Computed values

Q: What does r2SCAN give for BaBiO2Cl (space group No. 63)?
A: The atomic volume is 22.1 Å3/atom.

Q: What does derived from HSE06, and from the study of self-trapping (r2SCAN+rVV10, with the carrier's self-interaction removed) give for Cs3ScICl5 (space group No. 15)?
A: The theoretical E_g − STH level depth is 2.35 eV.